[r²SCAN+rVV10 with HSE06 band edges] film of Rh(001) on Hf-terminated orthorhombic perovskite-type SrHfO3(101): electron barrier = 3.06 eV
[r²SCAN+rVV10] tetragonal Ta4N5(001) grown on cubic Xe(100): shortest distance across = 3.39 Å, interface dipole = 0.578 eV
[r²SCAN+rVV10 with HSE06 band edges] cubic CsH(100)/cubic MgO(100) interface: valence offset (film less substrate) = 1.33 eV, conduction offset (film less substrate) = -2.14 eV
[HSE06+SOC] GaN/In0.125Al0.8125Ga0.0625N heterostructure, pseudomorphic on GaN(10−10): electron barrier from the first layer into the second = 0.456 eV, computed first layer's gap = 3.22 eV, computed second layer's gap = 4.07 eV
[HSE06 with r²SCAN's spin-orbit shift] ZrSe2/WSSe van der Waals heterostructure: computed lower sheet's gap = 1.90 eV, computed upper sheet's gap = 1.08 eV
[DFT (r2SCAN)] Mn3N (P6_322, #182): formation energy = -0.3 eV per atom; vs lab value: Mn3N (phase not stated): formation enthalpy -31.2 kcal/mol (298 K)
[r²SCAN+rVV10] rhombohedral InSe(0001) grown on rhombohedral MoS2(0001): work of separation = 0.244 J/m², shortest distance across = 3.44 Å, interface dipole = 0.0318 eV
[r²SCAN+rVV10 with HSE06 band edges] tetragonal KN3(100)/trigonal Te(10-10) interface: valence offset (film less substrate) = -1.67 eV, conduction offset (film less substrate) = 3.44 eV